First-principles data

Calculations on monoclinic ordered CoSi₀.₅Ge₀.₅ [Cm] (-1.6% uniaxial strain along [001]) with r2SCAN yield a calculated E_gap of 0.00 eV. Calculations on BeZn3S2Se2 [R3m] with evGW@r²SCAN yield a calculated E_gap of 3.64 eV.